* a-InGaZnO4 at a low density of 5.53 g/cm³, nearest metal to an H on metal at an O vacancy holding two H (charge 0): HSE06 on r²SCAN geometries (remark: such values missed their lab check, which had only other elements; a learned potential made the glass; some sites aren't minima in HSE06) average absolute ¹¹⁵In quadrupole coupling constant C_Q over 6 sites occupied by In 406 MHz, ¹¹⁵In nuclear quadrupole coupling constant C_Q (absolute value, minimum over 6 indium sites) 111 MHz, maximum magnitude of the ¹¹⁵In quadrupolar coupling constant C_Q over 6 In sites 641 MHz, standard deviation (1σ) of the magnitude of the ¹¹⁵In quadrupolar coupling constant C_Q over 6 In sites 217 MHz